formula & symmetry & method & remark & energy of mixing from NaNO2 and LiNO2 in the Imm2 structure [meV/atom] \\
\hline
orthorhombic NaLi$_{2}$N$_{3}$O$_{6}$ & Imm2 & PBEsol & doubtful: the cell and its end members may not have kept one structure & 12.58 \\
Na2LiN3O6 & Imm2 & SevenNet-l3i5 (machine-learned potential) & doubtful: the cell and its end members may not have kept one structure & 6.105 \\